DFT results

With r2SCAN+rVV10//rev-vdW-DF2, we obtain for the reaction Mo(PhEt)2(g) + 11 CH3OH(g) → Mo(s) + 11 CO(g) + 16 CH4(g) (PhEt: ethylbenzene) (remark: this method missed its lab check, putting depositions too far uphill) a ZPE-uncorrected reaction energy (electronic energies only) of 1.23 eV, a ΔG at 200 °C with each gas at 1 bar of -10.51 eV, a ΔG at 300 °C with each gas at 1 bar of -12.61 eV and a ΔG at 400 °C with each gas at 1 bar of -14.68 eV.

With RPBE//rev-vdW-DF2, we obtain for the reaction Ru(CH3)Cp(CO)2(g) + 8 O2(g) → Ru(s) + 6 CO2(g) + 2 CO(g) + 4 H2O(g) (remark: this method missed its lab check, putting depositions too far uphill) a ZPE-uncorrected reaction energy (electronic energies only) of -31.46 eV, a ΔG at 200 °C with each gas at 1 bar of -33.15 eV, a ΔG at 300 °C with each gas at 1 bar of -33.52 eV and a ΔG at 400 °C with each gas at 1 bar of -33.90 eV.

With RPBE//rev-vdW-DF2, we obtain for the reaction Rh(acac)(CO)2(g) + 27/2 H2O2(g) → Rh(s) + 7 CO2(g) + 17 H2O(g) (acac: acetylacetonate) (remark: this method missed its lab check, putting depositions too far uphill) a ZPE-uncorrected reaction energy (electronic energies only) of -43.41 eV, a ΔG at 200 °C with each gas at 1 bar of -49.65 eV, a ΔG at 300 °C with each gas at 1 bar of -50.88 eV and a ΔG at 400 °C with each gas at 1 bar of -52.08 eV.